First-principles data

[RPBE ΔSCF on r²SCAN+rVV10 geometries] clean (111) surface of iridium, Ga atom (in CH3Ga; bonded to C, and to 3 Ir of the surface) of reacted GaMe3 (split into CH3Ga (on Ir) and 2 × CH3 (on Ir)), adsorbed at a surface density of 0.98 × 10¹⁴ per cm² (remark: its lab check passed, but had no case like this; its calibration, in a metal, may not carry over; other products may be lower): BE(Ga 2p3/2) relative to the Fermi edge with single-line experimental calibration = 1116.13 eV
[ωB97M-V//ωB97X-D3(BJ)] SnFBr⁻ formation by electron attachment to gas-phase SnF2Br with loss of a neutral fluorine atom (remark: not checked against measurements): thermochemical onset at 0 K = 1.40 eV
[HSE06 on r²SCAN geometries] a-In-Zn-O (cation ratio In:Zn = 1:1), O atom (neighbours Zn at 1.97 Å (which has 4 O), Zn at 2.04 Å (4 O), Zn at 2.07 Å (4 O), In at 2.12 Å (4 O); 3.04 Å from the defect) at an O vacancy (charge +1; the missing O was bonded to 4 In; nearest metals In at 2.1 Å, In at 2.3 Å, In at 2.4 Å, In at 2.4 Å and Zn at 3.3 Å) (remark: not checked against measurements; a learned potential made the glass; it may ionize in a larger cell; this form is never the stable one in HSE06): isotropic hyperfine interaction constant of the ¹⁷O nucleus = -57.4 MHz, principal value of A(¹⁷O) with the smallest magnitude = -48.0 MHz, principal ¹⁷O HFCC (middle in magnitude) = -48.1 MHz, ¹⁷O hyperfine tensor eigenvalue of greatest magnitude = -76.0 MHz
[TASK on r²SCAN+rVV10 geometries] Pt(110)/w-Al0.67Sc0.33N(0001)/Pt(110) capacitor in short circuit, t_FE = 8 cation layers, ordered alloy (minority-cation zigzag chains), Pt (fcc) strained to the FE, abrupt interfaces, single domain (remark: not checked against measurements; the electrode is strained by up to 6.5%): internal electric field along the film normal (positive along the polarization) = -1.1 MV/cm
[r2SCAN meta-GGA] borosilicate glass with 4 B per 15 Si and one extra Ru atom, charge +3 e, most stable site in each amorphous cell, cell-averaged (remark: this method missed its lab check; the glass is a bond-switching model): nearest-neighbor distance of Ru = 2.05 Å
[r²SCAN+rVV10//rev-vdW-DF2] bond scission of adsorbed CHCC that gives CCC* and H* on molybdenum (111) (remark: not checked against measurements): Δ_rE for separately adsorbed species = 0.55 eV
[r²SCAN ΔSCF on r²SCAN+rVV10 geometries] clean (0001) surface of ruthenium, Cl atom (bonded to 3 Ru of the surface) of reacted AlCl3 (split into AlCl2 (on Ru) and Cl (on Ru)), adsorbed at a surface density of 0.99 × 10¹⁴ per cm² (remark: not checked against measurements; other products may be lower): Cl 2p3/2 binding energy shift relative to Cl bonded to Al in gas-phase AlCl3 (work function of the adsorbate-free surface added) = -2.58 eV, initial-state contribution to the Cl 2p3/2 core-level shift relative to Cl bonded to Al in gas-phase AlCl3, with the work function of the adsorbate-free surface added = 0.97 eV, final-state term of ΔBE(Cl 2p3/2) vs. Cl bonded to Al in gas-phase AlCl3, after adding the work function Φ of the adsorbate-free surface = -3.55 eV
[transition-state theory on rev-vdW-DF2//r²SCAN+rVV10] amorphous HfO2 film surface with an areal OH density of 6.7/nm², reaction O-H* + Hf(MeCp)2Me2 → O-Hf(MeCp)2Me* + CH4 (Hf(MeCp)2Me2 = dimethylbis(methylcyclopentadienyl)hafnium) at a full inhibitor layer of bis(dimethylamino)dimethylsilane (bound by SiMe2(NMe2)2 + H* → SiC4H12N* + C2H7N; 1.7 per nm²), less one molecule per cell,, 1.19 nm² slab cell, gas phase at 10 Pa (remark: not checked against measurements; one patch of a glass that a learned potential made; with estimated vibrations): log10(net TOF / s⁻¹) at 150 °C, without competing reactions = -2.2, log10(net TOF / s⁻¹) at 250 °C, without competing reactions = -2.3, log10(net TOF / s⁻¹) at 350 °C, without competing reactions = -2.4